DFT results

1. F-terminated amorphous SiO<sub>2</sub> (4.1 F nm⁻²), reaction HfCl4 → HfCl3* + Cl* (opening one of the surface's Si-O bonds), 10 Pa gas pressure, 1.45 nm² cell: transition-state theory on HSE06-D3(BJ)//r2SCAN+rVV10 (remark: r2SCAN+rVV10 missed its lab check on sticking probabilities; one patch of a glass that a learned potential made; the slab has a lower form; with estimated vibrations) log10 of the rate constant of the reaction from the adsorbed state in s⁻¹ (250 °C) 0.0